Computed values

With DFT (LDA), we obtain for the ordered In₀.₇₅Al₀.₂₅Sb(100) surface (space group C2/m, monoclinic) (14.0 Å thick) (remark: doubtful: it includes the strain energy of another functional's geometry) a surface formation energy of 0.5 J/m^2.

With rev-vdW-DF2, we obtain for the (001) surface plane of Ti₃Rh intermetallic (space group Cmcm, orthorhombic) (17.5 Å thick) (remark: doubtful: it includes the strain energy of another functional's geometry) a surface formation energy of 2.2 J/m^2.

With DFT-PBEsol, we obtain for the (010) surface plane of lanthanum rhodium silicide (LaRhSi₂) (space group P2₁/m, monoclinic) (8.2 Å thick) a surface formation energy of 1.4 J/m^2.

With DFT-PBEsol, we obtain for the (110) surface of TiCu2Al (space group Fm-3m) (4.2 Å film) a surface formation energy of 2.0 J/m^2.